Task: estimate the r²SCAN result for AlAs (F-43m) with Ge on 6.25% of the As sites (1.4×10²¹ cm⁻³) (periodic array of neutral dopants, at the undoped r2SCAN lattice, no spin-orbit coupling) (remark: not checked against measurements; the mass is rough, as the band is strongly mixed).
Answer: band velocity renormalization v/v_undoped at the Fermi surface (corrected for Brillouin-zone folding) 1.04

Q: What does TASK on r²SCAN geometries give for heavily Ge-doped ZnO (P6₃mc) at a doping level of 8.8×10²⁰ cm⁻³ (2.08% of Zn replaced) (periodic array of neutral dopants, at the undoped r2SCAN lattice, site symmetry 3m, no spin-orbit coupling) (remark: not checked against measurements)?
A: The band velocity renormalization v/v_undoped at the Fermi surface (corrected for Brillouin-zone folding) is 1, the Bloch character of the unfolded band at the Fermi energy is 91 %, the Ge-projected weight of the band at EF is 3.2 % and the replaced-atom character of the undoped band at the Fermi surface is 0.9 %.